DFT results

Task: estimate the MVS result for FeIr2Zn (P4/mmm) (biaxially strained by +1% in the (001) plane).
Answer: calculated band gap 0.0 eV

Task: estimate the hybrid DFT (HSE06) result for CdCu2GeSe2Te2 (Fmm2).
Answer: calculated band gap 0.6 eV

Experimentally, unstrained Bi2Se3 (phase not stated) has a band gap of 0.3 eV (approximate value).
Task: estimate the r2SCAN0 result for orthorhombic Bi2Se3 (Pnma) (uniaxial strain ∥ [010]: -1.5%).
Answer: calculated band gap 2.4 eV

Task: estimate the hybrid DFT (HSE06) result for AlAuS2 (R3m).
Answer: calculated band gap 2.2 eV

Experiment gives unstrained B2BaO4 (β, R3c) a band gap of 6.24 eV (single crystal, 298 K, indirect, optical absorption edge).
Q: What does M11 give for beta-BBO (B2BaO4) (uniaxial strain ∥ [0001]: -2%)?
A: The calculated band gap is 11.8 eV.

Measurements on unstrained LiO3Ta (R3c) find a band gap of 4.7 eV.
Q: What does HSE12s give for LiO3Ta (R-3c) (applied [0001]–[1-100] shear of +6.75%)?
A: The calculated band gap is 4.8 eV.

Q: What does r2SCAN+rVV10 give for Al4InIr5 (P4/mmm)?
A: The calculated band gap is 0.0 eV.

Task: estimate the MS2 result for AlHfMg2 (P4/mmm) (in the unit cell of Mg2HfIn).
Answer: calculated band gap 0.0 eV

Q: What does DFT (r2SCAN) give for AuCeOS (Cmme) (applied [010]–[001] shear of +1.8%)?
A: The calculated band gap is 0.0 eV.

Q: What does hybrid DFT (HSE06) give for GaInN4Sc2 (Ima2)?
A: The calculated band gap is 2.9 eV.

Q: What does hybrid DFT (HSE06) give for Ru5Rh (C2/m) (-2.4% biaxial strain in the (001) plane)?
A: The calculated band gap is 0.0 eV.

Q: What does HISS give for La4Al2O (I4/mmm) (+2.4% shear strain between [110] and [001])?
A: The calculated band gap is 0.0 eV.